tetragonal BaSr3Zr4O12 [#111] | PBE0 | theoretical band-gap energy 5.82 eV